PBEsol run on ZnTa2SO5 [Pm], far pair finished: energy change ΔE on forming the pair from isolated defects = -0.283 eV
rMS-RPBEl run on monoclinic ordered Sn₀.₁₂₅Ge₀.₄₃₇₅Si₀.₄₃₇₅ [Pm], substitutional arsenic on the tin site (next to 3 Ge and 1 Si), sublattice concentration 1/4 finished: calculated electronic gap between occupied and empty levels = 0.000 eV
r2SCAN run on tetragonal Sr-Pd-Cu-Sn compound Sr₂Pd₄CuSn₃ [P-4m2], substitutional platinum on the palladium site (site 1 of 3), sublattice concentration 1/16 finished: near-Fermi-level density of states (DOS, window half-width ≈ 0.4 eV) = 0.489 states/eV per atom
PBEsol run on Fe2Pd8Al [C2/m], (001) surface, 11.6 Å film finished: γ_surf = 2.1 J m⁻²
r2SCAN run on tetragonal ZnCu₂GeTe₄ [I-4], substitutional chromium on the germanium site, sublattice concentration 1/4 (remark: doubtful: the moment doesn't fit the electron count, so bands are partly filled on this k-mesh) finished: net spin magnetization integrated over the cell = 2.218 μB, largest single-site spin moment (m_max) = 3.336 μB
r2SCAN+SOC run on PtAgF6 [P-31c], neutral Pt vacancy, 48-atom cell, from the pure elements finished: formation energy E_f = 7.8 eV
PBEsol run on tetragonal RuSrPF [P4/nmm], (100)-oriented surface, 8.0 Å thick film finished: near-Fermi-level density of states (DOS, window half-width ≈ 0.2 eV) = 0.346 states/eV per atom
PET-OMAD-S (machine-learned potential) run on NbMo5 [C2/m], (010) surface, 8.9 Å film finished: γ_surf = 2.9 J m⁻²
HSE06 run on tetragonal IrRhGe₄ (iridium rhodium germanide) [I4₁/amd], (110)-oriented surface, 8.3 Å thick film finished: electron work function = 4.7 eV
PET-OMat-S (machine-learned potential) run on monoclinic ordered Li₂BaCd₂Si₁.₅Ge₀.₅ [Cm] finished: transverse acoustic velocity vT in polycrystalline form = 2.329 km s⁻¹, elastic Debye temperature θD = 271.1 K
rev-vdW-DF2 run on tetragonal Ir-Ni compound IrNi₂ [I4/mmm], (001)-oriented surface, 20.6 Å thick film finished: electron work function = 4.9 eV
HSE06 run on orthorhombic Al₂SiO₅ [Pnnm], substitutional bismuth on the silicon site, sublattice concentration 1/4 finished: length of lattice vector a = 7.862 Å, unit-cell parameter b = 8.023 Å, unit-cell parameter c = 5.702 Å, avg. dopant–NN distance (4 neighbors) = 2.008 Å, ΔV_atom/V_atom = 5.226 %
mBEEF run on cubic Ti-Ru-Ni-Al compound TiRuNiAl [F-43m] finished: near-Fermi-level density of states (DOS, window half-width ≈ 0.4 eV) = 0.658 states/eV per atom
BEEF-vdW run on cubic Ti-Rh-Al compound Ti₆Rh₇Al₁₆ [Fm-3m], substitutional platinum on the rhodium site (site 1 of 2), sublattice concentration 1/7 finished: energy of substitution = -0.3 eV
LDA run on stannite Cu2HgGeS4 [I-42m], Ni substituting for Hg, 1 in 4 finished: calculated electronic gap between occupied and empty levels = 0.000 eV
r2SCAN+SOC run on WHg2TlF6 [Immm] finished: near-Fermi-level density of states (DOS, window half-width ≈ 0.4 eV) = 0.595 states/eV per atom
HSEsol run on orthorhombic lanthanum orthoniobate [Cmc2₁], (110)-oriented surface, 7.6 Å thick film finished: IP = 6.8 eV
LDA run on IrO2 [Pa-3] finished: near-Fermi-level density of states (DOS, window half-width ≈ 0.4 eV) = 0.625 states/eV per atom
LDA run on rhombohedral ordered In₀.₂Ga₀.₂Al₀.₆P [R3m], (11-20)-oriented surface, 5.9 Å thick film finished: IP = 5.5 eV
r2SCAN run on orthorhombic InGa₂As₃ (indium gallium arsenide) [Pmm2] finished: length of lattice vector a = 4.104 Å, unit-cell parameter b = 12.34 Å, unit-cell parameter c = 5.819 Å
r2SCAN run on Po [Pm-3m], (311) surface, 6.0 Å film finished: electron work function = 4.7 eV
r2SCAN run on tetragonal V-Cr compound VCr₈ [I4/mmm], (100)-oriented surface, 12.7 Å thick film finished: ⟨dNN⟩ = 2.388 Å, film thickness measured between the outermost atomic centers = 11.41 Å
LDA run on tetragonal Ir-Pd-Zn-Sn compound IrPdZnSn [I-4m2] finished: near-Fermi-level density of states (DOS, window half-width ≈ 0.4 eV) = 0.375 states/eV per atom
PBEsol run on W3Si5Ge [C2] finished: transverse acoustic velocity vT in polycrystalline form = 3.778 km s⁻¹, elastic Debye temperature θD = 521.9 K